Calculations on an F atom (in HF; bonded to H; accepting 2 H bonds from N, donating an H bond to N) of reacted ClF3 (split into ClF2 (with no bond to the surface) and F (on H)) on AlN(0001) with NH2 (θ = 3/4) and NH3 (θ = 1/4) coadsorbed on separate top-layer Al atoms (coverage 1.00 per nm²) with r²SCAN on r²SCAN+rVV10 geometries (remark: the slab has an unscreened polarization field; other products may be lower) yield a Q_Bader of F (ground state) of -0.79 e, a Bader charge on F in the core-hole state, including the charge of the hole of 0.01 e and a Bader electrons gained by the adsorbate upon core-hole creation (overestimates the charge transfer) of 0.26.
With r²SCAN on r²SCAN+rVV10 geometries, we obtain for a surface F atom (bonded to 3 Hf; 3.6 Å below the adsorbate-free surface's top heavy atom; one of 2 alike) beside intact adsorbed NMe3 on fluorinated m-HfO2(-111) at a coverage of 18.3 F atoms nm⁻² (coverage 0.76 per nm²) (remark: the surface is metastable, as it has a lower form; a bond of the surface opens) a Q_Bader of F (ground state) of -0.78 e, a Bader charge on F in the core-hole state, including the charge of the hole of -0.06 e and an initial-state F 1s CLS range over like atoms (max − min) of 0.28 eV.
Calculations on an F atom (bonded to C; one of 6 alike) of intact adsorbed hexafluoroacetylacetone (enol) on wurtzite ZnO(10-10) fluorinated to 11.9 F/nm² (coverage 0.75 per nm²) with r²SCAN on r²SCAN+rVV10 geometries (remark: the surface is metastable, as it has a lower form; at best metastable, as a reacted form is lower; a bond of the surface opens) yield a Q_Bader of F (ground state) of -0.65 e, a Bader charge on F in the core-hole state, including the charge of the hole of 0.08 e, a Bader electrons gained by the adsorbate upon core-hole creation (overestimates the charge transfer) of 0.08 and an initial-state F 1s CLS range over like atoms (max − min) of 0.17 eV.